Simulation summary

[r²SCAN+rVV10] hydroxylated α-cristobalite SiO₂(101) (single silanols, 4.9 OH/nm²), band of the antisymmetric C-H stretch of CH3 bonded to Si (6 modes per cell) at the reacting site before the step O-SiMe3* + ZrCp(NMe2)3 → O-Zr(C5H5)(NMe2)2* + SiMe3(NMe2) (earlier: SiMe3(NMe2) binds at O-H and loses NMe2 as HNMe2), 1.6 nm² cell (remark: such values missed their lab check in r2SCAN+rVV10): harmonic wavenumber (intensity-weighted mean) = 3094 cm-1, anharmonic wavenumber (Morse estimate) = 2968 cm-1, harmonic wavenumber with D in place of H = 2288 cm-1